Calculated properties

PtTiO4 [I4_1md, no. 109] by DFT-PBEsol -> direction-averaged hole mass m_h (harmonic mean) 1.372 m0, Voigt–Reuss–Hill shear modulus 80.94 GPa, Young's modulus (Voigt–Reuss–Hill average) 218.6 GPa, elastic modulus C11 459.8 GPa, elastic modulus C12 35.13 GPa
YRb3Cl6 [R-3, no. 148] by HSE03 -> calculated bandgap 6.21 eV
CuNb2CS2 [P3m1, no. 156], pressure: 5 GPa by DFT-r2SCAN (remark: without LO-TO splitting) -> highest optical phonon frequency at Γ 639 cm⁻¹
RbTaO3 (rubidium tantalate) [Pm-3m, no. 221] by DFT-PBEsol -> ν_H 0.231, longitudinal sound speed in the polycrystalline material 6.875 km/s, shear sound speed (polycrystalline) 4.069 km/s, Debye temperature from elastic constants 570.1 K
PbHg2ZnTe4 [P-4m2] by r2SCAN+rVV10+SOC (remark: doubtful: the gap is so narrow that the bands may be inverted) -> direction-averaged hole mass m_h (harmonic mean) 0.660 m0
ordered Ga0.6Al0.4P0.4Sb0.6 [R3m, no. 160], (0001) biaxial strain, ε = -0.5% by DFT-PBEsol (remark: without LO-TO splitting) -> highest optical phonon frequency at Γ 375 cm⁻¹
MgSrBaAs2 [Cmc2_1, no. 36], pressure: 1 GPa by DFT-r2SCAN -> volume 29.8 A^3/atom
TiWSi3C5 [P3m1, no. 156] by OFR2 -> formation energy 0.00 eV atom⁻¹
Ni3Co [Pm-3m], on the lattice of Ni3Sn by DFT-PBEsol -> magnetization M 1.00 μB per atom; vs observed: unstrained Ni3Co (Fm-3m): saturation moment per atom 0.9 μB (extrapolated to 0 K and infinite field, magnetic induction)
LuCsTeSe [R3m, no. 160] by DFT-r2SCAN -> volume 34.7 A^3/atom
Al3Pt2Rh [P4/mmm, no. 123] by DFT-r2SCAN -> DOS within ~0.4 eV of E_F 0.371 states/eV per atom
Pd10TaHf [C2/m, no. 12] by DFT-PBEsol (remark: without LO-TO splitting) -> highest optical phonon frequency at Γ 225 cm⁻¹
InYK2O4 [P2/m, no. 10] by DFT-PBEsol -> formation energy -2.21 eV atom⁻¹
Al2CoRu [Cmmm, no. 65] by MACE-MPA-0 (machine-learned potential) -> lowest zone-centre optic mode frequency (negative when imaginary) 157.4 cm⁻¹
Sc3S2 [R-3m, no. 166] by M11-L -> DOS within ~0.2 eV of E_F 0.555 states/eV per atom
Se5S3 [P1], at 4 GPa by r2SCAN+D3(BJ) (remark: without LO-TO splitting) -> highest optical phonon frequency at Γ 422 cm⁻¹
ScYO2H2 [P-4m2, no. 115] by DFT-PBEsol -> volume 10.8 A^3/atom
SnPbSe2 [P63mc] by r2SCAN+rVV10 -> volume 33.3 A^3/atom
B1 hafnium carbide, (111) biaxial strain, ε = +3% by DFT-HSE06 -> calculated bandgap 0.00 eV
rutile tin dioxide [P4_2/mnm, no. 136], uniaxial strain ε = +1.6% along [110] by HISS -> lowest zone-centre optic mode frequency (negative when imaginary) 147.2 cm⁻¹
AlNiZnHf [F-43m, no. 216] by DFT-PBEsol -> formation energy -0.43 eV atom⁻¹
Al4Ga2N3As3 [P3m1, no. 156] by r2SCAN+rVV10+SOC -> formation energy -0.51 eV atom⁻¹
MgPdSrBa [R3m, no. 160] by DFT-r2SCAN -> electrical resistivity at 300 K 42.1 uOhm cm
AlFeRe2 [Pmmm, no. 47] by DFT-r2SCAN (remark: doubtful) -> highest Γ-point phonon frequency of the simulation cell 385.4 cm⁻¹
InScAl3Sb5 [Imm2] by PET-OMat-S (machine-learned potential) -> bulk elastic modulus 44 GPa
rhombohedral NiF3 [R-3c] by HISS (remark: doubtful: the run may have ended in a false, metastable or unconverged electronic or spin state) -> highest Γ-point phonon frequency of the simulation cell 706.6 cm⁻¹
NiSnSb [F-43m] by DFT-HSE06 -> calculated bandgap 0.00 eV
CdI2-type titanium ditelluride, [1-100]–[0001] shear strain: +4.5% by DFT (LDA) -> DOS within ~0.2 eV of E_F 0.513 states/eV per atom, ⟨v_F⟩ 3.936 10⁵ m/s
Zn2Ag4Ge [Cmmm, no. 65] by r2SCAN+SOC -> DOS within ~0.2 eV of E_F 0.162 states/eV per atom
Rb2MgI2Cl2 [I4/mmm] by DFT-r2SCAN -> volume 39.8 A^3/atom
TiSi4TaC6 [P3m1, no. 156] by DFT-PBEsol -> bulk elastic modulus 205 GPa
NbCsNa2O4 [I-42m, no. 121] by DFT-PBEsol -> bulk elastic modulus 40 GPa